Calculated properties

PBEsol predicts that the point defect V_Ti^× in TiScN (Pnma) (24-atom cell, from the pure elements) has an E_form of 3.1 eV.
PBEsol predicts that the point defect Ru_Zr^× in Ru2ZrSc (Fm-3m) (32-atom cell, from the pure elements) has an E_form of 2.5 eV.
HSE06 gives a neutral Sb interstitial in La3Sb (Pm-3m) (32-atom cell, Sb-rich) (remark: doubtful: it includes the strain energy of another functional's geometry) an E_form of 0.3 eV.
r2SCAN gives the point defect Ag_i^× in Ag6AuPd (P-6m2) (24-atom cell, from the pure elements) an E_form of 2.8 eV.